Calculated properties

When one impact of a neutral 25 eV F atom on clean (100) surface of silicon with buckled dimers in a p(2×2) arrangement (impact along the surface normal, target point offset 0.1 Å from the highest Si, lateral distances 0.10 Å to top Si and 1.82 Å to subsurface Si (1.4 Å deep), substrate temperature 0 K) is calculated with r2SCAN molecular dynamics (remark: the pseudopotentials make the closest collision's repulsion too low; one trajectory, not a mean), the closest approach of the projectile to any Si atom is 1.03 Å and the greatest recoil energy of any of the slab's Si atoms is 27.45 eV.